Crystal, Space group, Case, Functional, Nearest S–Cu separation [angstrom], Offset Δr(S) from the lattice site [angstrom]
Cu, Fm-3m, "Zr-S pair (Zr on Cu's site and S on Cu's site), 108-site supercell, 4.57 Å apart, on lattice sites 4.37 Å apart, sharing 2 host neighbours", DFT-r2SCAN, 2.44, 0.17